Simulation summary

| Formula | Symmetry | System | Method | Remark | Result |
|---|---|---|---|---|---|
| HgZn3SSe3 | #8 | (010) facet, film thickness 6.0 Å | hybrid DFT (HSE06) | - | E_vac − E_CBM 3.75 eV |
| Pt2CuIn | #139 | - | hybrid DFT (HSE06) | doubtful: it includes the strain energy of another functional's geometry | heat of formation -0.54 eV per atom |
| CrPd8 | #139 | (100) facet, film thickness 8.2 Å | DFT (r2SCAN) | not the ground state | magnetic moment 0.25 μ_B/atom |
| Ti4InGeN2 | #187 | - | r²SCAN+SOC | doubtful: it includes the strain energy of another functional's geometry | heat of formation -1.26 eV per atom |